Calculated properties

homogeneous gas-phase silylation step SiCl4 + SiHCl3 → Si2Cl6 + HCl by transition-state theory with Eckart tunneling on r²SCAN-D4//ωB97X-D3(BJ) (remark: not checked against measurements) → log10 k_HPL at 100 °C (k in cm³/molecule/s) -52.0, log10 k_HPL at 200 °C (k in cm³/molecule/s) -44.1, log10 k_HPL at 300 °C (k in cm³/molecule/s) -38.9, log10 k_HPL at 400 °C (k in cm³/molecule/s) -35.2
silicon-rich amorphous SiN:H containing 13 at.% hydrogen (modeled as Si52N56H16), reaction Si-N + HF → Si-F + H-N of one molecule with one Si-N bond, bond selected as typical, Si–N distance 1.75 Å, first shell of 4 N for the attacked Si and 3 Si for the leaving N, Si–N–Si angles involving the bond 118°, 127° by PBE0-D3(BJ) on r²SCAN+rVV10 geometries (remark: the glass is a bond-switching model; the attacked bond doesn't fully break; a higher saddle may lie on the way) → calculated HOMO–LUMO gap of the transition-state cell at Γ 4.01 eV
Ta (Im-3m, No. 229), substitutional W by r²SCAN → q_Bader(W) -0.94 e, atomic magnetic moment of tungsten 0.0 μB, Ω_rel -2.5 Å³, minimum W-Ta distance 2.81 Å
bare Ru(0001), reaction Hf(NO3)4 → HfN4O12* (with its ring open) at a full inhibitor layer of bis(dimethylamino)dimethylsilane (bound by SiMe2(NMe2)2 → SiC6H17N2* + ½ H2; 1.9 per nm²), less one molecule per cell,, 1.57 nm² cell, gas at 10 Pa by transition-state theory on r²SCAN+rVV10 (remark: not checked against measurements; an upper limit; other bonds change too; with estimated vibrations) → common logarithm of the net per-site reaction rate in s⁻¹ at 150 °C, competition from other reactions ignored 4.1, common logarithm of the net per-site reaction rate in s⁻¹ at 250 °C, competition from other reactions ignored 4.0, common logarithm of the net per-site reaction rate in s⁻¹ at 350 °C, competition from other reactions ignored 4.0
SiH2I2 adsorbed on bare InP(110), coverage 0.68 per nm², reacted: split into SiH2I (on In and P) and I (on In), 1 I-Si bond opened by r²SCAN+rVV10 (remark: this method missed its lab check; other products may be lower) → E_ads for reactive adsorption from the gas phase (negative if exothermic) -2.03 eV
hydroxylated (101) surface of α-cristobalite SiO2 with 4.9 single silanol groups nm⁻², etch step F2(g) → F (near the surface, with no covalent bond to it) + F (on the site's own Si), with none of the surface's bonds parted, where F isn't free, but shares its unpaired electron with O, 2.1 Å away (the first reaction of F2 near the Si-O back bond of (*O)3SiF), in-plane supercell area: 1.63 nm2 by rev-vdW-DF2//r²SCAN+rVV10 (remark: r2SCAN+rVV10 missed its lab check on barriers; a lower path may exist; a spin crossing wasn't calculated; another bond may react more easily) → activation energy from the adsorbed state 1.05 eV, ETS relative to the separated reactants 0.90 eV, maximum energy climb along the reaction path, from any state to a later one 1.05 eV
amorphous multicomponent oxide with In, Ga and Zn cations in a mole ratio of 4:2:3, In atom (bonded to 5 O; to 4 O without the defect; 3.15 Å from the defect) at interstitial H (charge -1; as H on metal; nearest metals In at 1.8 Å, In at 2.2 Å, Zn at 2.4 Å, In at 2.5 Å and In at 3.1 Å) by r²SCAN (remark: such values missed their lab check, which had only other elements; a learned potential made the glass; usually not the lowest form at this charge) → C_Q(¹¹⁵In) -242 MHz, η (EFG) 0.66
α-AlF3(01-12) with one extra AlF3 formula unit, ligand transfer F* + BCl3 → Cl* + BFCl2, which hands Cl to the added Al atom (originally bonded to 5 F; already with 2 Cl in place of as many F), in-plane supercell area: 1.92 nm2 by transition-state theory on ωB97M-V//r²SCAN+rVV10 (remark: r2SCAN+rVV10 missed its lab check on barriers; a higher saddle may lie on the way; the barrier may be largely the molecule's release from another site) → lg(r/s⁻¹) per free surface site at 250 °C, starting from the gas at a pressure of 1 Torr -3.8, lg(r/s⁻¹) per free surface site at 350 °C, starting from the gas at a pressure of 1 Torr -3.0, log10 k (k in s⁻¹) at 150 °C, starting from the adsorbed state -5.1, log10 k (k in s⁻¹) at 250 °C, starting from the adsorbed state -1.6, log10 k (k in s⁻¹) at 350 °C, starting from the adsorbed state 0.8
underdense amorphous InGaZnO4 of density 5.53 g/cm³, In atom (bonded to 6 O; 3.15 Å from the defect) at interstitial H (charge +1; as a hydroxyl; nearest metals Zn at 2.4 Å, Zn at 2.5 Å, Zn at 2.7 Å, In at 3.1 Å and Ga at 3.4 Å) by r²SCAN (remark: such values missed their lab check, which had only other elements; a learned potential made the glass; includes a lasting rearrangement of the glass) → C_Q(¹¹⁵In) 152 MHz, η (EFG) 0.65
oxygen vacancy in amorphous In–Zn–O (In:Zn = 5:1), mean of the values at the individual sites by HSE06 (relaxed in HSE06) (remark: a learned potential made the glass; not checked against measurements; the RPA puts such levels lower in energy; leaves out sites that trap nothing, so probably too deep for the whole film; some of its traps are shallow in r2SCAN, and may ionise in a larger cell) → (+2/0) CTL below the CBM -0.51 eV, +2/0 defect level depth below the conduction band edge (positive = below EC), after any hop to a lower-energy site in each charge state -0.79 eV, depth of the +2/0 charge-transition level below the conduction-band minimum, same site for both charge states -0.30 eV
ordered Hf0.5Zr0.5O2 (Pc, No. 7), defect pair of substitutional Y on the Hf site and a H interstitial, polar orthorhombic polymorph, Hf/Zr ordered in alternate (001) layers, net charge -2, local symmetry C1 by RPBE at r²SCAN's lattice → H-Zr bond distance at the defect site 1.992 Å
asymmetric Σ3 [1-10] tilt boundary joining the (77-2) and (1 1 10) planes of two body-centred cubic niobium grains by RPBE (remark: not checked against measurements) → work of separation into two free surfaces 3.45 J/m²